compound  space group  functional  calculated smallest direct gap [eV]
ordered Ge₀.₄Si₀.₆  C2/m  HSE06@PBE  1.383